First-principles data

According to r2SCAN, a (110) slab of Fe₃Al₅ (space group P4/mmm) (10.4 Å film) (remark: doubtful) has a work function of 4.5 eV. According to HSE06+D3(BJ), selenium-site chlorine (site 7 of 8) in HfZr₂TiSe₈ (space group P3m1) (1 in 32) has a calculated widest gap near the Fermi level of 0.446 eV and a calculated gap between filled and empty levels of 0.000 eV. According to SevenNet-l3i5 (machine-learned potential), platinum-site tungsten (4-fold site) in diplatinum silicide (space group P31m) (1 in 18) has a substitution energy of 1.3 eV. At the PBEsol level, MgPb2S3 (space group P-3m1) shows a bulk modulus of 65 GPa. According to r2SCAN, magnesium-site arsenic in CaTi2O4-type magnesium aluminate (1 in 6) has a net spin moment of the cell of 1 μB and a largest spin moment on one atom of 0.278 μB. At the optPBE-vdW level, the (110) surface of Rh2ZnB (space group Cmcm) (13.9 Å film) (remark: doubtful: it includes the strain energy of another functional's geometry) shows a surface energy of 2.0 J/m². At the PBEsol level, a (001) slab of Ti₃Zn₂N (space group P4₁32) (6.8 Å film) shows a surface energy of 2.4 J/m². At the LDA+SOC level, neutral iridium on the tin site in U₂Ir₂Sn (space group P4/mbm) (30-atom cell) shows a density of states within about 0.4 eV of the Fermi level of 1.966 states/eV per atom, a net spin moment of the cell of 4.056 μB, a largest spin moment on one atom of 0.366 μB and a largest orbital moment on one atom, in size of 0.704 μB.